Crystal, Symmetry, Case, Functional, Result
TaPd2Cu(1 0 0) surface, I4/mmm, 7.7 Å film, HSE06 hybrid DFT, E_vac − E_F 4.84 eV
Sc2Pt5Zn, Pbam, -, HSE06 hybrid DFT, theoretical band gap 0.00 eV